Calculated properties

With Ziman's formula (on r²SCAN's electron-phonon coupling, with PBEsol's spin-orbit correction), we obtain for Ba2Pt3 (Cmce) a temperature coefficient of the phonon-limited resistivity at room temperature of 0.341 % per K.
With Ziman's formula (on r²SCAN's electron-phonon coupling, with PBEsol's spin-orbit correction), we obtain for Zr2TaGe2 (P4/mbm) a temperature coefficient of the phonon-limited resistivity at room temperature of 0.367 % per K.
Calculations on ZrTiIr (Imma, #74) with Ziman's formula (on r²SCAN's electron-phonon coupling, with PBEsol's spin-orbit correction) yield a temperature coefficient of the phonon-limited resistivity at room temperature of 0.371 % per K.
With Ziman's formula (on r²SCAN's electron-phonon coupling, with PBEsol's spin-orbit correction), we obtain for Hf$_2$Al$_3$ (Fdd2, #43) a temperature coefficient of the phonon-limited resistivity at room temperature of 0.370 % per K.
With Ziman's formula (on r²SCAN's electron-phonon coupling, with PBEsol's spin-orbit correction), we obtain for Mg$_3$Ir$_2$P$_2$ (Cmcm, #63) a temperature coefficient of the phonon-limited resistivity at room temperature of 0.369 % per K.
Calculations on ditantalum nitride (P-3m1, #164) with Ziman's formula (on r²SCAN's electron-phonon coupling, with PBEsol's spin-orbit correction) yield a temperature coefficient of the phonon-limited resistivity at room temperature of 0.391 % per K.
Calculations on La2SbO (P4/nmm) with Ziman's formula (on r²SCAN's electron-phonon coupling, with PBEsol's spin-orbit correction) yield a temperature coefficient of the phonon-limited resistivity at room temperature of 0.363 % per K.